Calculated properties

[HSE] monoclinic hafnia in P2_1/c, No. 14, complex of interstitial fluorine and substitutional strontium on the hafnium site (remark: Sr_Hf–F_i(0) can rearrange into a lower defect; the host may rearrange around Sr_Hf–F_i(0); Sr_Hf–F_i(-1) can rearrange into a lower defect; the host may rearrange around Sr_Hf–F_i(-1); Sr_Hf–F_i can rearrange into a lower defect): acceptor level (0/-) above Ev = 0.66 eV, acceptor level (0/-) below Ec = 5.03 eV
[HSE] brannerite-type cadmium metavanadate, oxygen self-interstitial: donor level (+/0) above Ev = 1.36 eV, donor level (+/0) below Ec = 2.33 eV, transition level (0/2-) above Ev = 2.97 eV, transition level (0/2-) below Ec = 0.71 eV
[r2SCAN with HSE06 band edges] Y6TeO12 in R-3, No. 148, substitutional magnesium on the yttrium site: acceptor level (0/-) above Ev = 1.41 eV, acceptor level (0/-) below Ec = 3.34 eV
[HSE] scandium aluminate perovskite, substitutional chromium on the scandium site: double acceptor level (-/2-) above Ev = 6.35 eV, double acceptor level (-/2-) below Ec = 0.22 eV
[HSE] YAgTe2 in P-42_1m, No. 113, yttrium on the silver site: double donor level (2+/+) above Ev = 1.05 eV, double donor level (2+/+) below Ec = 0.40 eV, donor level (+/0) above Ev = 1.37 eV, donor level (+/0) below Ec = 0.08 eV
[DD-RSH-CAM] silicon diselenide in P2_1/c, No. 14, substitutional aluminum on the silicon site, site 4e at 0.36 0.2 0.36 (remark: further charges may be stable): acceptor level (0/-) above Ev = 0.99 eV, acceptor level (0/-) below Ec = 2.87 eV
[r2SCAN with HSE06 band edges] tungsten(VI) oxide in P-42_1m, No. 113, substitutional nickel on the tungsten site (remark: further charges may be stable; The perfect crystal gains by a distortion that a defect or a carrier set off in another calculation, so it is probably unstable at 0 K, and these numbers are for the undistorted form): triple acceptor level (2-/3-) above Ev = 1.20 eV, triple acceptor level (2-/3-) below Ec = 1.28 eV, transition level (3-/4-) above Ev = 1.48 eV, transition level (3-/4-) below Ec = 0.99 eV
[HSE] dolomite-type CaSn(BO3)2, substitutional antimony on the tin site: transition level (+/-) above Ev = 4.07 eV, transition level (+/-) below Ec = 1.81 eV
[r2SCAN with HSE06 band edges] ZrO2 in Pca21, Si on O's site, site 4a at 0.13 0.43 0.36 (remark: further charges may be stable): transition level (0/2-) above Ev = 4.45 eV, transition level (0/2-) below Ec = 1.04 eV
[r2SCAN with HSE06 band edges] barium peroxide in C2/c, No. 15, substitutional nitrogen on the oxygen site: donor level (+/0) above Ev = 1.32 eV, donor level (+/0) below Ec = 3.66 eV, acceptor level (0/-) above Ev = 2.86 eV, acceptor level (0/-) below Ec = 2.13 eV
[r2SCAN+rVV10 with HSE06 band edges] MgMoTeO6 in P21212, Sb on Te's site (remark: further charges may be stable): transition level (+/-) above Ev = 2.01 eV, transition level (+/-) below Ec = 2.19 eV
[HSE] Pr2(HPO3)3·H2O in P2_1/c, No. 14, missing oxygen atom, site 4e at 0.34 0.12 0.8 (remark: 4f levels left out): transition level (2+/0) above Ev = 2.94 eV, transition level (2+/0) below Ec = 4.48 eV